Calculated properties

In2Al4N3P3 (No. 156), neutral Al vacancy (site 3 of 4), 48-atom supercell, referenced to the pure elements by r2SCAN+D3(BJ)-ATM → defect formation enthalpy ΔH_f 5.20 eV
Sc2Pd2Ag (P4/mbm), neutral Sc-on-Ag antisite, 30-atom cell, from the pure elements by BEEF-vdW (remark: doubtful: it includes the strain energy of another functional's geometry) → defect formation enthalpy ΔH_f -0.22 eV
Ir3Rh5 (No. 25), neutral Rh vacancy (site 2 of 4), supercell of 32 atoms, under rhodium-rich conditions by HSE06 (remark: doubtful: it includes the strain energy of another functional's geometry) → defect formation enthalpy ΔH_f 2.09 eV
Ti4Nb3 (No. 11), neutral Nb vacancy (site 1 of 3), supercell of 28 atoms, under niobium-rich conditions by r2SCAN → defect formation enthalpy ΔH_f 2.07 eV
In2Ga2BAs5 (No. 8), neutral antisite In on the As sublattice (site 1 of 5), 50-atom supercell, referenced to the pure elements by r2SCAN → defect formation enthalpy ΔH_f 1.56 eV
Ca3Pt7Al2 (No. 12), neutral antisite Pt on the Ca sublattice (20-fold site), 36-atom supercell, referenced to the pure elements by PBEsol → defect formation enthalpy ΔH_f 2.45 eV
Ta5Ti3C8 (No. 21), neutral Ti vacancy (site 2 of 2), 32-atom supercell, referenced to the pure elements by HSE06 (remark: doubtful: it includes the strain energy of another functional's geometry) → defect formation enthalpy ΔH_f 6.36 eV
CdZnSSe (No. 160), neutral Se vacancy (site 3 of 4), 48-atom supercell, referenced to the pure elements by MACE-MPA-0 (machine-learned potential) → defect formation enthalpy ΔH_f 1.96 eV
LuF3 (Pm-3m), neutral Lu interstitial, 32-atom cell, Lu-rich by r2SCAN+D3(BJ)-ATM (remark: doubtful: it includes the strain energy of another functional's geometry) → defect formation enthalpy ΔH_f 4.00 eV
RbLiAg2Br4 (No. 23), neutral Ag vacancy, 32-atom supercell, referenced to the pure elements by PET-OMat-S+D3(BJ) (machine-learned potential) → defect formation enthalpy ΔH_f 0.40 eV
CaPdPtGe2 (No. 119), neutral Pt vacancy, 25-atom supercell, referenced to the pure elements by SOGGA (remark: doubtful: it includes the strain energy of another functional's geometry) → defect formation enthalpy ΔH_f 1.45 eV
Ti2Si (No. 157), neutral Ti vacancy (11-fold site), supercell of 27 atoms, under silicon-rich conditions by LDA (remark: doubtful: it includes the strain energy of another functional's geometry) → defect formation enthalpy ΔH_f 3.03 eV
Ge2Si3 (No. 74), neutral Si interstitial, supercell of 50 atoms, under germanium-rich conditions by r2SCAN+rVV10 (remark: doubtful) → defect formation enthalpy ΔH_f 4.34 eV
ZrIr2Cu (No. 123), neutral interstitial C atom, 32-atom supercell, referenced to the pure elements by SevenNet-l3i5 (machine-learned potential) → defect formation enthalpy ΔH_f 0.71 eV
YSc7N8 (Fm-3m), neutral Y-on-Sc antisite (site 2 of 2), 32-atom cell, from the pure elements by r2SCAN → defect formation enthalpy ΔH_f 1.31 eV
W2S3Se (No. 44), neutral Se vacancy, 24-atom supercell, referenced to the pure elements by r2SCAN+D3(BJ) → defect formation enthalpy ΔH_f 3.06 eV